First-principles data

crystal  space group  case  method  calculated E_gap [eV]
PbZrTe₄  Cmc2₁, No. 36  at 1.5 GPa  HSE06 hybrid DFT  0.35
TiPt  P4/mmm, No. 123  -  LDA (VWN)  0.00